[PET-OMat-S (machine-learned potential)] ZrCrN in No. 129 (remark: without LO-TO splitting): maximum zone-center phonon frequency (no LO-TO splitting) = 516 1/cm
[CHGNet 0.3.0+D3(BJ) (machine-learned potential)] LaIBr₂ in No. 36 (remark: doubtful: it relaxed to a cell whose proportions differ from the given one's by over 8%): softest optical mode frequency at q = 0 (negative if unstable) = 31.88 1/cm
[hybrid DFT (HSE06)] Ti₄SiO in No. 10: density of states within about 0.2 eV of the Fermi energy = 0.629 states/eV per atom
[GFN1-xTB (tight binding)] AlB4N5 in I-4m2: Debye temperature derived from elastic moduli = 1402 K
[hybrid DFT (HSE06)] Na₂AgCuSe₂ in No. 187: C13 = 15.24 GPa, C33 = 29.80 GPa, C44 = 11.15 GPa, VRH Poisson's ratio = 0.311, polycrystalline longitudinal sound velocity = 3.453 km s⁻¹, transverse wave speed cT in a polycrystalline solid = 1.808 km s⁻¹
[hybrid DFT (HSE06)] MoPd₃Se₈ in No. 148: formation energy = -0.29 eV per atom
[DFT (PBEsol)] Ga₅PAs₄ in No. 44 (remark: doubtful): mean clamped-ion dielectric constant = 13.21, orientationally averaged refractive index in the long-wavelength limit = 3.635
[PET-OMat-S (machine-learned potential)] Ni₂CuAl in No. 139, (001)-plane biaxial strain: +1%: E_strain = 1.021 meV atom⁻¹, average in-plane stress (tensile positive) = 1.302 GPa
[DFT (r2SCAN)] Sc2Ru3Sn in Cmmm: lattice parameter a = 4.452 angstrom, lattice constant b = 13.52 angstrom, c lattice constant = 3.243 angstrom, mass density = 8.710 g cm⁻³, mean nearest-neighbour (NN) spacing = 2.754 angstrom
[DFT (r2SCAN)] La₄AlGa₃ in No. 8, (001) biaxial strain, ε∥ = +2%, ε⊥ = 0: density of states within about 0.2 eV of the Fermi energy = 0.832 states/eV per atom, E_strain = 7.525 meV atom⁻¹, average in-plane stress (tensile positive) = 2.061 GPa
[r²SCAN-L] SrTiPt₂Al in No. 119: formation energy = -0.90 eV per atom
[hybrid DFT (HSE06)] NaCuF₆ in No. 166, P = 1.5 GPa (remark: without LO-TO splitting): maximum zone-center phonon frequency (no LO-TO splitting) = 687 1/cm